Calculated properties

Formula & Space group & Method & Remark & Net magnetic moment [μB per atom] \\
\hline
Pd2SnBi2 & Pnnm & r2SCAN+rVV10 & - & 0.00 \\
MnTaNb2S6 & P21 & r2SCAN+rVV10 & the magnetic order is undecided & 0.00 \\
Ga3N2 & Pm & DFT-r2SCAN & - & 0.00 \\
ScAlSiO5 & C2/c & DFT-r2SCAN & - & 0.00 \\
Zr2TiN & Immm & DFT-r2SCAN & - & 0.00 \\
Al2SeF4 & Amm2 & r2SCAN+rVV10 & - & 0.00 \\
CuAg2P & Cmmm & r2SCAN+rVV10 & - & 0.00 \\
B2H2F8 & C2/m & r2SCAN+rVV10 & - & 0.00 \\